Computed values

Task: estimate the DFT-r2SCAN result for Sc3SiB4 (P-6m2).
Answer: crystal density 3.51 g cm⁻³, E_compound − E_competing phases 116 meV per atom, atomization energy per atom 5.95 eV/atom and electronic density of states at the Fermi level N(EF) 0.44 per eV per atom

Q: What does optB88-vdW give for CrVTe4 (Pnma)?
A: The max. atomic moment is 2.76 μB, the saturation magnetization is 0.00 T, the magnitude of the spin polarisation of the Fermi-level density of states is 0.00 % and the magnetic energy difference ΔE = E_other − EFM (lowest-energy other order) is -8 meV per magnetic atom.

Task: estimate the DFT-r2SCAN result for the (0001) surface plane of Nb11Tc7O52 (P3).
Answer: surface energy γ 0.01 J m⁻²

Task: estimate the DFT-r2SCAN result for V3O4 (I41/amd).
Answer: largest altermagnetic splitting between spin-up and spin-down bands 0.16 eV and average altermagnetic spin splitting 0.031 eV

Q: What does HSEsol give for MgCd2ZnTe4 (I-4)?
A: The net magnetization is 0.00 μB/atom.

Task: estimate the r2SCAN+rVV10 result for NbSeO4 (Cmm2).
Answer: crystal density 4.07 g cm⁻³, E_compound − E_competing phases 106 meV per atom and atomization energy per atom 5.37 eV/atom

Q: What does r2SCAN+rVV10 give for NiScAlS4 (P2/c)?
A: The atomic volume is 17.7 Å³/atom.

Q: What does AFQMC on the volume (with the RPA's size correction) give for Fr2KSb (F-43m)?
A: The volume from auxiliary-field quantum Monte Carlo is 45.40 Å³/atom, the relative change in cell volume on going from DFT to auxiliary-field QMC is -0.9 % and the bulk modulus from auxiliary-field quantum Monte Carlo is 13 GPa.

Task: estimate the AFQMC on cohesion (against r2SCAN) result for calcium silicon nitride (Cmce).
Answer: auxiliary-field quantum Monte Carlo correction to the cohesive energy -0.05 eV/atom

Task: estimate the r2SCAN+rVV10 result for Pb3CdZn2O6(OH)6 (P2_1/c).
Answer: Young's modulus of elasticity 145 GPa

Q: What does DFT-r2SCAN give for AgTiF6 (P-1)?
A: The shear modulus G is 14 GPa and the Young's modulus of elasticity is 35 GPa.

Task: estimate the r2SCAN+rVV10 result for Pt2GaSe5F (P-3m1).
Answer: crystal density 7.44 g cm⁻³, E_compound − E_competing phases 77 meV per atom and atomization energy per atom 4.08 eV/atom

Task: estimate the r2SCAN+U result for perovskite erbium manganite (remark: 4f moments left out).
Answer: max. atomic moment 3.34 μB, saturation magnetization 0.84 T and magnetic energy difference ΔE = E_other − EFM (lowest-energy other order) 4 meV per magnetic atom

Q: What does DFT-r2SCAN give for GaMo3O6 (R-3)?
A: The net magnetization is 0.00 μB/atom.

Task: estimate the DFT-r2SCAN result for Al4GeC2 (Pnma).
Answer: atomic volume 15.1 Å³/atom

Q: What does DFT-r2SCAN give for MnNiSi (Pnma)?
A: The bulk elastic modulus is 157 GPa.

Q: What does DFT-r2SCAN give for Ta3N2 (P63/mmc)?
A: The crystal density is 15.54 g cm⁻³, the E_compound − E_competing phases is 158 meV per atom, the atomization energy per atom is 7.70 eV/atom and the electronic density of states at the Fermi level N(EF) is 0.39 per eV per atom.

Task: estimate the r2SCANh result for MgBeS2 (I-42d).
Answer: calculated VBM–CBM gap 4.23 eV

Q: What does DFT-r2SCAN give for Y5Si2 (C2/m)?
A: The atomic volume is 30.9 Å³/atom.

Task: estimate the DFT-r2SCAN result for MgHg2CoTe4 (I-42m).
Answer: atomic volume 32.7 Å³/atom

Q: What does r2SCAN+rVV10 give for ZrSnS3 (Pnma) (spin polarization neglected)?
A: The crystal density is 4.04 g cm⁻³ and the atomization energy per atom is 5.01 eV/atom.
In experiments on ZrSnS3 (orthorhombic, Pnma), the density is 4.302 g/cm³ (calculated from X-ray cell).

Q: What does DFT-r2SCAN give for Sc2Re (R-3m)?
A: The crystal density is 7.39 g cm⁻³, the E_compound − E_competing phases is 60 meV per atom, the atomization energy per atom is 5.33 eV/atom and the electronic density of states at the Fermi level N(EF) is 0.99 per eV per atom.

Q: What does r2SCAN+rVV10 give for Cu3SF (P2_1/m)?
A: The crystal density is 5.30 g cm⁻³ and the atomization energy per atom is 3.81 eV/atom.

Task: estimate the DFT-r2SCAN result for the (100) surface plane of TaPtCu (Pnma).
Answer: work function Φ 4.49 eV